DFT results

When amorphous indium titanium oxide (In:Ti = 5:1 in atomic ratio) with interstitial hydrogen (mean over sites) is calculated with HSE06 + transition-state theory with r2SCAN prefactors (remark: a learned potential made the glass; not checked against measurements; in r2SCAN it would probably ionise first at some sites), the log10(k/s⁻¹) of the lowest-barrier metal-to-metal H hop at 100 °C, q = -1 is 3.7, the log10(k/s⁻¹) of the lowest-barrier metal-to-metal H hop at 250 °C, q = -1 is 6.4 and the log10(k/s⁻¹) of the lowest-barrier metal-to-metal H hop at 400 °C, q = -1 is 7.9.

When the reaction O-H* + SiH(NMe2)3 → O-SiH(NMe2)2* + HNMe2 (first ligand exchange) on hydroxylated anatase TiO2(001) surface with a terminal OH density of 4.7 nm⁻² (1.28 nm² cell) is calculated with RPBE//r2SCAN+rVV10 (remark: r2SCAN+rVV10 missed its lab check on barriers; a barrierless path may exist; a higher saddle may lie on the way; a lower path may exist; the saddle covers only a later part of the step), the activation barrier relative to the start of the reaction pathway is 0.86 eV and the ΔE‡ measured from the infinitely separated reactants is 0.72 eV.

When Be_Si–F_i in 4H-SiC (4H polytype, charge 0, spin 1/2, on the hexagonal site of Si, about Cs symmetry, nucleus: Si with 4 C at 1.84 to 1.89 Å, 1.84 Å from the atom with the most spin) is calculated with DD-PBE0 on HSE06 geometries, the Voronoi atomic spin population ρ is 0.011 electrons.

When the Au_Zr defect in zirconium carbide (ZrC) (No. 225) is calculated with r²SCAN, the Au Bader charge is 0.29 e, the μ(Au) is 0 Bohr magnetons, the Ω_rel is -1.9 Å³ and the shortest Au-C interatomic distance is 2.38 Å.

When the P_i defect in cubic InP (No. 216) (net spin 0 μB at charge +1 and 1 μB at charge 0) is calculated with DD-r2SCAN (remark: a lower electronic state was found; one vibration describes it poorly; such values missed their lab check), the Huang–Rhys factor in charge state +1, starting from the geometry of charge state 0 is 55, the ħΩ (charge +1, +1/0 configuration coordinate) is 14 meV and the ħΩ (charge 0, +1/0 configuration coordinate) is 13 meV.

When interstitial H in amorphous In-Zn oxide (In:Zn = 5:1) (Fermi level at the conduction band minimum, against ½H2) is calculated with r²SCAN (remark: a learned potential made the glass; the activation energy is too high, to judge by measurements; some of HISS's saddles weren't converged), the standard deviation over samples of the minimum E_form plus long-range migration barrier, charge state +1 is 0.08 eV.

We ran r2SCAN+rVV10 on the reaction Ge-Se + HCl → Ge-Cl + H-Se of one molecule with one Ge-Se bond in GeSe (amorphous) (at one 2.55 Å bond picked for a low transition state, with the attacked Ge bonded to 2 Se, and the leaving Se to 2 Ge at an angle of 107° to the bond) (remark: this method missed its lab check on reaction energies; a learned potential made the glass; the attacked bond doesn't fully break) and found that its overall reaction energy from the free gas molecule and guest-free glass to the product (negative if downhill) is 0.06 eV.

We ran r2SCAN with a full core hole on an O atom (neighbours Ga at 1.98 Å (which has 5 O), In at 2.14 Å (5 O), In at 2.18 Å (6 O), In at 2.27 Å (6 O)) in a-InGaO (In:Ga = 2:1) (defect-free, quenched sample 8, 1 eV broadening, energy scale calibrated to ZnO's measured peak) (remark: not checked against measurements; a learned potential made the glass) and found that its O K-edge absorption cross section at the 1st of 3 peaks is 1.11 Mb, its σ_peak (O K-edge, 2nd of 3 peaks) is 0.75 Mb and its O K-edge XAS peak height (absolute cross section, 3rd of 3 peaks) is 0.67 Mb.

When the Au_Si defect in zinc blende Si0.5Ge0.5 (an ordered alloy, charge +1, spin 1, about C1 symmetry, nucleus: Ge with 3 Si at 2.38 to 2.41 Å and 1 Au at 2.49 Å, 2.49 Å from the atom with the most spin) is calculated with DD-PBE0 on HSE06 geometries (remark: the ground state is unsure), the Voronoi atomic spin population ρ is 0.199 electrons.

When a lone Pb atom adsorbed on Cl-covered Si(100)-2×1 (two Cl per dimer, one on each Si atom) is calculated with r2SCAN+rVV10 (remark: this method missed its lab check on metal adatoms; one such structure, met by chance), the adsorption energy vs. the gas-phase atom in the incorporated or restructured geometry is -2.258 eV.

When the Rh-Al compound RhAl (No. 221) (in tension along [111], other stresses relaxed) is calculated with r²SCAN (remark: past the first instability in r2SCAN), the Rh-Al bond length (most elongated bond of this type) under a tensile strain of 17.5% is 3.029 Å, the Rh-Al bond length (most elongated bond of this type) under a tensile strain of 20% is 3.093 Å, the Rh-Al bond length (most elongated bond of this type) under a tensile strain of 22.5% is 3.158 Å, the Rh-Al bond length (most elongated bond of this type) under a tensile strain of 25% is 3.222 Å, the Rh-Al bond length (most elongated bond of this type) under a tensile strain of 27.5% is 3.287 Å and the Rh-Al bond length (most elongated bond of this type) under a tensile strain of 30% is 3.351 Å.

When outward hydrogen transport at the (100)-oriented copper surface (the most weakly bound atom of an adsorbed layer of 15.4 H atoms/nm² (9 per cell), with the others left on the surface, from its most stable site up to 2.15 Å deep to that on the surface, no tunneling) is calculated with BEEF-vdW + harmonic transition-state theory on rescaled rev-vdW-DF2 geometries and vibrations (remark: not checked against measurements; a host atom moved far off its site; metastable, as a structure with another adatom moved lies lower; rough, as the saddle is mainly a motion of other atoms; the saddle leads to a state with another adatom moved), the log10 of the rate coefficient in 1/s at 200 °C is 8.5, the log10 of the rate coefficient in 1/s at 300 °C is 9.3 and the log10 of the rate coefficient in 1/s at 400 °C is 9.8.

When C on O's site next to interstitial K in alpha-quartz SiO2 (P3221) (charge +1, spin 1, about C1 symmetry, nucleus: C with 2 Si at 1.82 Å and 1 K at 2.75 Å, part of the defect and with the most spin) is calculated with DD-PBE0 on HSE06 geometries, the A_iso(¹³C) is 103 MHz, the b(¹³C) (where A∥ = a + 2b) is -37.1 MHz and the Voronoi atomic spin population ρ is 1.711 electrons.

When chlorine-doped 2H-MoSe2 (P63/mmc) at a doping level of 3.2×10²⁰ atoms/cm³ (1% Se-site substitution) (bulk layered crystal, periodic array of neutral dopants, at the undoped r2SCAN+rVV10 lattice, site symmetry 3m, no spin-orbit coupling) is calculated with LAK on r2SCAN+rVV10 geometries (remark: not checked against measurements; another form is close in energy, and other methods may prefer it; its carriers are neither clearly free nor bound), the doping-induced shift of the lowest majority-spin CBM sublevel is -0.095 eV, the spectral weight carried by the lowest component of the split majority-spin conduction band edge is 48 %, the change in energy on doping of the second-lowest component of the split majority-spin conduction band edge is 0.011 eV and the majority-spin spectral weight of the second-lowest level of the split bottom of the conduction band is 40 %.

We ran r2SCAN ΔSCF on r2SCAN+rVV10 geometries on a Si atom (bonded to 2 H and 2 N, and to Si and 2 Ti of the surface) of intact adsorbed SiH2(NHtBu)2 on bare (001) surface of C54-TiSi2 (coverage 0.64 per nm²) (remark: not checked against measurements; the thin slab distorts; the surface is metastable, as it has a lower form; at best metastable, as a reacted form is lower) and found that its core-level Si 2p3/2 binding-energy shift (relative to Si bonded to 2 H and 2 N in gaseous SiH2(NHtBu)2, after adding the adsorbate-free surface's work function) is -1.21 eV, its initial-state part of the Si 2p3/2 shift (relative to Si bonded to 2 H and 2 N in gaseous SiH2(NHtBu)2, after adding the adsorbate-free surface's work function) is 1.63 eV and its final-state (screening) part of the Si 2p3/2 shift (relative to Si bonded to 2 H and 2 N in gaseous SiH2(NHtBu)2, after adding the adsorbate-free surface's work function) is -2.84 eV.

When the reaction La* + N2H4(g) → La(N2H4)* at a top La atom (originally bonded to 8 Cl) on LaCl3(10-10) slab (1.96 nm² cell) is calculated with ωB97M-V//r2SCAN+rVV10 (remark: not checked against measurements), the reaction energy for uptake of the ligand is -1.26 eV.